Ba4Ca5Se3Te6 [C2] by PET-MAD-S 1.6 (machine-learned potential) → formation energy from the elements -2.09 eV atom⁻¹
Hf6Ga2N [P-3m1] by rev-vdW-DF2 (remark: doubtful: it includes the strain energy of another functional's geometry) → formation energy from the elements -0.63 eV atom⁻¹
MgAs2 [Pna21] by r2SCAN meta-GGA → formation energy from the elements -0.40 eV atom⁻¹
NaAlSe2 [I4/mcm] by r2SCAN meta-GGA → formation energy from the elements -1.21 eV atom⁻¹
Nb4Pd5Pt [Amm2] by r2SCAN meta-GGA → formation energy from the elements -0.38 eV atom⁻¹
In2Ir2O7 [Fd-3m] by r2SCAN meta-GGA → formation energy from the elements -1.30 eV atom⁻¹
HfNb3CN2 [Imm2] by r2SCAN meta-GGA → formation energy from the elements -1.11 eV atom⁻¹
Li3Ta2NbCo3Al3 [Imm2] by PET-OMat-S+D3(BJ) (machine-learned potential) → formation energy from the elements -0.39 eV atom⁻¹
GeSSe [Pmm2], two-dimensional crystal, 1 monolayer by rVV10 → formation energy from the elements -0.18 eV atom⁻¹
Sc5As4S [I4/m] by DFT (PBEsol) → formation energy from the elements -1.56 eV atom⁻¹
Co5Si [P4/mmm] by rVV10 (remark: doubtful: it includes the strain energy of another functional's geometry) → formation energy from the elements -0.08 eV atom⁻¹
Y2ScIn2 [P4/mbm] by r2SCAN meta-GGA → formation energy from the elements -0.55 eV atom⁻¹
HfNbCS [P-6m2] by r2SCAN meta-GGA → formation energy from the elements -1.26 eV atom⁻¹
CsKScInO4 [P-1] by r2SCAN meta-GGA → formation energy from the elements -2.31 eV atom⁻¹
LaPu2B6C3 [R-3m] by PET-OMat-S (machine-learned potential) (remark: not the ground state) → formation energy from the elements -0.46 eV atom⁻¹
Hg6Te5Se [Pm] by DFT-LDA (remark: doubtful: it includes the strain energy of another functional's geometry) → formation energy from the elements -0.12 eV atom⁻¹